Computed values

formula; space group; system; functional; formation enthalpy [eV atom⁻¹]
ZrTaO3F3; R3, #146; NM calculation; r²SCAN; -3.58
CuNbI6; P-1, #2; -; r2SCAN+rVV10; -0.43
CrB2O4; I-4, #82; -; r2SCAN+U; -2.36
SrB2O4 (strontium metaborate); Aea2, #41; -; r2SCAN+rVV10; -2.95
YSiTe3; P21/c; -; r²SCAN; -0.87
V3CoB2; Amm2; -; PBE; -0.59
NaInSn; Pnma, #62; -; r²SCAN; -0.24
Cd5(BO3)3F; Cm, #8; -; r²SCAN; -1.97
ordered Mg0.5Hg0.5Br; P-3m1, #164; -; r2SCAN+rVV10; -1.21
Cs2ZnPdF6; Fm-3m, #225; -; r²SCAN; -2.44
HfAuIn; F-43m, #216; -; r²SCAN; -0.52
Ca2FeNbO6; R3; -; r2SCAN+U; -2.89